[LDA] ordered GaTe₀.₂₅Se₀.₇₅ in P6₃mc, #186, +1.5% [1-100] uniaxial strain, lateral dimensions fixed: strain energy = 1.605 meV/atom, stress along the uniaxial loading direction (positive for tension) = 1.329 GPa
[HSE06] CuFeAg₂P₂O₈ in P-4, #81, [001] axis strained uniaxially by -1.5% (remark: doubtful: it relaxed to a cell whose proportions differ from the given one's by over 8%): volume per atom = 14.0 Å³/atom
[evGW0@r²SCAN] ordered YSc₀.₅In₀.₅N₂ in Pmm2, #25: calculated band-gap energy = 1.70 eV
[HSE06] Eu2STe in P4/mmm: calculated band-gap energy = 0.00 eV
[HSE06] SnMgPSb in I2₁2₁2₁, #24: calculated band-gap energy = 1.08 eV
[PET-OMat-S+D3(BJ) (machine-learned potential)] LuCaNaH₆ in P-6, #174, under biaxial strain of +1.6% in the (11-20) plane: volume per atom = 10.6 Å³/atom
[SevenNet-0 (machine-learned potential)] AgCu3Al6 in P3m1: B_0 = 98 GPa
[r²SCAN] Co2PtNi in Pmma, at 8 GPa: magnetization M = 1.20 Bohr magnetons per atom